First-principles data

Q: What does DD-PBE0 on HSE06 geometries give for interstitial Pt in 4H-SiC (P63mc) (4H polytype, charge -1, spin 1/2, about C1 symmetry, nucleus: Si with 4 C at 1.84 to 1.89 Å, 2.98 Å from the atom with the most spin)?
A: The Voronoi atomic spin population ρ is 0.015 electrons.

Q: What does DD-PBE0 on HSE06 geometries give for Se on Si's site next to Te on Si's site in diamond cubic Si (Fd-3m) (charge +1, spin 1/2, about C3v symmetry, nucleus: Te with 3 Si at 2.57 Å, part of the defect, 4.08 Å from the atom with the most spin) (remark: probably depends on the cell's size; sensitive to the k-mesh)?
A: The Voronoi atomic spin population ρ is 0.012 electrons.